Calculated properties

[PBE0-D3(BJ)/SMD//B3LYP-D4] aqueous cleavage of the Si-H bond of Si(OSiH3)(SiH3)2-H (a cluster model of silicon's native oxide) by acid hydrolysis with H3O⁺, 3 further explicit waters, etchant at 1 mol/L, direct path with no adduct (remark: this method missed its lab check; a structure keeps a stray imaginary mode; probably too high, as the hydronium must stay beside the bond): Gibbs energy barrier at 25 °C (largest rise from the reactants or any minimum reached first) = 120.7 kJ/mol, log10 of the Eyring rate per bond in s⁻¹ (25 °C, 1 mol/L of etchant) = -8.4
[ωB97M-V/SMD//B3LYP-D4] Ge–Ge oxidation in Ge(OH)2F–GeH3 (Ge cluster model) by CH3CO3H(aq), 3 further explicit waters, etchant at 1 mol/L, multistep oxidation (remark: this method missed its lab check; probably too high, as this functional overestimates saddles with a long O-O bond; ωB97M-V's barriers for Ge and SiGe are far above those from measured etch rates): Gibbs energy barrier at 25 °C (largest rise from the reactants or any minimum reached first) = 108.5 kJ/mol, log10 of the Eyring rate per bond in s⁻¹ (25 °C, 1 mol/L of etchant) = -6.2, log10 of the second-order Eyring rate constant per bond in L mol⁻¹ s⁻¹ (25 °C, dilute limit) = -6.2
[PBE0-D3(BJ)/SMD//B3LYP-D4] F⁻ attack on a Hf(OH)3-OHf(OH)3 cluster representing HfO2 with Hf–O bond rupture in aqueous medium, 6 further explicit waters, etchant at 1 mol/L, an alternative to the lowest path found, a path on which the metal first binds the new group (remark: this method missed its lab check; the metal has fewer neighbors than in many solids, so may react far more easily than its film; the metal may hold too few waters; ωB97M-V's barriers on metals are below measured ones; forms with a further bridge, which can be much lower, were left out): Gibbs energy barrier at 25 °C (largest rise from the reactants or any minimum reached first) = 57.0 kJ/mol
[r2SCAN-D4/SMD//B3LYP-D4] germanium-silicon bond oxidation by an aqueous etchant of H2O2 plus NH3 in the GeH(SiH3)2-SiH3 cluster used to model SiGe, 3 further explicit waters, etchant at 1 mol/L, its parts already together, multistep oxidation (remark: this method missed its lab check; ωB97M-V's barriers for Ge and SiGe are far above those from measured etch rates): Gibbs energy barrier at 25 °C (largest rise from the reactants or any minimum reached first) = 56.4 kJ/mol, log10 of the Eyring rate per bond in s⁻¹ (25 °C, 1 mol/L of preassociated etchant) = 2.9
[PBE0-D3(BJ)/SMD//B3LYP-D4] F⁻ attack on a MoO2(OH)-OMoO2OH cluster representing MoO3 with Mo–O bond rupture in aqueous medium, no further explicit waters, etchant at 1 mol/L, a path on which the metal first binds the new group (remark: this method missed its lab check; the vibrations don't confirm a saddle; the metal has fewer neighbors than in many solids, so may react far more easily than its film; the metal may hold too few waters; with so few waters the barrier may be far off; ωB97M-V's barriers on metals are below measured ones; forms with a further bridge, which can be much lower, were left out): Gibbs energy barrier at 25 °C (largest rise from the reactants or any minimum reached first) = 19.2 kJ/mol, log10 of the Eyring rate per bond in s⁻¹ (25 °C, 1 mol/L of etchant) = 9.4
[ωB97M-V/SMD//B3LYP-D4] the aqueous cleavage of the Hf-O bond of HfF3-OSi(OH)3 (a cluster model of a silicate of Hf) by acid hydrolysis with H3O⁺, 3 further explicit waters, etchant at 1 mol/L, hydrolysis (remark: this method missed its lab check; B3LYP-D4 and ωB97M-V disagree, so the saddle may be misplaced; the metal has fewer neighbors than in many solids, so may react far more easily than its film; the metal may hold too few waters; ωB97M-V's barriers on metals are below measured ones; forms with a further bridge, which can be much lower, were left out): Gibbs energy barrier at 25 °C (largest rise from the reactants or any minimum reached first) = 10.2 kJ/mol, log10 of the Eyring rate per bond in s⁻¹ (25 °C, 1 mol/L of etchant) = 11.0
[LC-ωPBE-D3(BJ)/SMD//B3LYP-D4] aqueous cleavage of the Si-O bond of Si(OH)3-OAl(OH)3⁻ (a cluster model of a silicate of Al) by F⁻, 3 further explicit waters, etchant at 1 mol/L, associative path (remark: this method missed its lab check; continuum solvation is poor at so high a charge; the metal has fewer neighbors than in many solids, so may react far more easily than its film; the metal may hold too few waters; forms with a further bridge, which can be much lower, were left out): Gibbs energy barrier at 25 °C (largest rise from the reactants or any minimum reached first) = 101.3 kJ/mol, log10 of the Eyring rate per bond in s⁻¹ (25 °C, 1 mol/L of etchant) = -5.0
[PBE0-D3(BJ)/SMD//B3LYP-D4] the aqueous cleavage of the Si-N bond of Si(OH)2F-NHSiH3 (a cluster model of silicon nitride) by OH⁻ with N(CH3)4⁺, 3 further explicit waters, etchant at 1 mol/L, its parts already together, associative path (remark: this method missed its lab check; ωB97M-V's Si-N barriers are far below those from measured etch rates): Gibbs energy barrier at 25 °C (largest rise from the reactants or any minimum reached first) = 65.0 kJ/mol, log10 of the Eyring rate per bond in s⁻¹ (25 °C, 1 mol/L of preassociated etchant) = 1.4
[PBE0-D3(BJ)/SMD//B3LYP-D4] hydrolysis of the Si-Si bond in Si(SiH3)F2-SiH3 (a cluster model of silicon) in aqueous solution, 4 further explicit waters, in pure water, associative path (remark: this method missed its lab check): Gibbs energy barrier at 25 °C (largest rise from the reactants or any minimum reached first) = 73.5 kJ/mol, log10 of the Eyring rate per bond in s⁻¹ (25 °C, in pure water) = -0.1
[ωB97M-V/C-PCM//B3LYP-D4] the aqueous cleavage of the Si-N bond of Si(NH2)3-NH2 (a cluster model of silicon nitride) by HF, 1 further explicit water, etchant at 1 mol/L, associative path (remark: this method missed its lab check; ωB97M-V's Si-N barriers are far below those from measured etch rates): Gibbs energy barrier at 25 °C (largest rise from the reactants or any minimum reached first) = 22.2 kJ/mol, log10 of the Eyring rate per bond in s⁻¹ (25 °C, 1 mol/L of etchant) = 8.9
[PBE0-D3(BJ)/SMD//B3LYP-D4] Ti–O bond cleavage in the titanium silicate cluster model TiF3–OSi(OH)3 by aqueous H2O2 with the reagent's O–O bond left intact, 3 further explicit waters, etchant at 1 mol/L, an alternative to the lowest path found, a path on which the metal first binds the new group (remark: this method missed its lab check; the metal has fewer neighbors than in many solids, so may react far more easily than its film; the metal may hold too few waters; ωB97M-V's barriers on metals are below measured ones; forms with a further bridge, which can be much lower, were left out): Gibbs energy barrier at 25 °C (largest rise from the reactants or any minimum reached first) = 24.8 kJ/mol
[ωB97M-V/SMD//B3LYP-D4] aqueous cleavage of the Si-B bond of SiH2(OH)-BH3⁻ (a cluster model of boron-doped silicon) by HF2⁻ with NH4⁺, 3 further explicit waters, etchant at 1 mol/L, its parts already together, direct path with no adduct (remark: this method missed its lab check): Gibbs energy barrier at 25 °C (largest rise from the reactants or any minimum reached first) = 93.1 kJ/mol, log10 of the Eyring rate per bond in s⁻¹ (25 °C, 1 mol/L of preassociated etchant) = -3.5